First-principles data

optPBE-vdW predicts that Pt$_5$Ag$_3$ [Amm2] (+1% biaxial strain in the (001) plane) has a density of states N(E) averaged over approximately E$_F$ ± 0.2 eV of 0.825 states/eV per atom.
DFT (PBEsol) predicts that Ni$_5$Si$_3$ [Cmmm] has a density of states N(E) averaged over approximately E$_F$ ± 0.2 eV of 0.443 states/eV per atom.
AM05 predicts that VNi5 [Cmmm] (+1.5% uniaxial strain along [001]) has a density of states N(E) averaged over approximately E$_F$ ± 0.2 eV of 1.090 states/eV per atom.
AM05 gives Au2CuP [P4/mmm] a density of states N(E) averaged over approximately E$_F$ ± 0.2 eV of 0.414 states/eV per atom.